Simulation summary

According to DFT-r2SCAN, K_i in CaF2 (calcium fluoride) (Fm-3m) has a distance between K and its nearest neighbor F in the +1 charge state of 2.40 Å.